According to r2SCAN meta-GGA, LaYO3 in R-3 (+1.5% biaxial strain in the (11-20) plane) has a strain energy of 3.769 meV/atom and an average in-plane stress (σxx + σyy)/2 (tensile > 0) of 2.464 GPa.
According to DFT-LDA, Ta2PtSi2 in Immm has a density of states within about 0.2 eV of the Fermi energy of 0.312 states/eV per atom.
At the HSEsol+SOC level, La2ScO2 in I4/mmm (remark: doubtful: the k-mesh, or the interpolation on it, may be too coarse) shows a density of states within about 0.2 eV of the Fermi energy of 0.566 states/eV per atom.
At the r2SCAN meta-GGA level, LaInZnTe3 in Cmcm shows an enthalpy of formation of -0.99 eV per atom.
At the DFT (PBEsol) level, KSiN5O2 in P2_1/c shows a GH of 9.93 GPa, a VRH-averaged elastic modulus E of 24.16 GPa, a Poisson's ratio (Hill) of 0.217, an aggregate compressional wave velocity VP of 3.729 km s⁻¹ and a transverse sound velocity vt of the polycrystalline aggregate of 2.242 km s⁻¹.
At the HSE06 hybrid DFT level, TaNbInC in P-3m1 shows a volume of 15.5 Å^3/atom.
According to r2SCAN meta-GGA, SiMnSe4 in C2/m (with the lattice vectors of TiMnSe4) has a density of states within about 0.2 eV of the Fermi energy of 0.114 states/eV per atom, a spin polarization near EF of 25.51 % and a largest local spin magnetic moment μ_spin of 3.283 Bohr magnetons.
According to DFT (PBEsol), Au2HgSiSSe3 in Cm (remark: doubtful: it relaxed to a cell whose proportions differ from the given one's by over 8%) has an enthalpy of formation of -0.16 eV per atom.
At the r2SCAN meta-GGA level, Y6AsBi3Sb2 in C2 (-1.5% uniaxial strain parallel to [100]) shows a lattice parameter a of 7.489 Å, a b-axis length of 13.19 Å, a c of 7.633 Å, a density of 6.905 g cm⁻³, an average nearest-neighbor distance of 3.028 Å and a minimum first-shell distance around Sb of 3.086 Å.
According to DFT (PBEsol), RuRhCo6 in Pmm2 (+2% (001) biaxial strain, out-of-plane dimension fixed) has a magnetic moment of 1.17 Bohr magnetons per atom.
At the Stillinger-Weber (force field) level, CdZn4S2Se3 in Imm2 (-2% biaxial strain in the (100) plane) shows a volume of 22.1 Å^3/atom.
At the DFT (PBEsol) level, CsPuCO5 in P6_3/mmc (remark: without LO-TO splitting) shows an ω_max(Γ) of 1470 cm-1.